Calculations on Zr3O3N2 (space group Cm) with r2SCAN yield a ΔH_f of -2.87 eV atom⁻¹.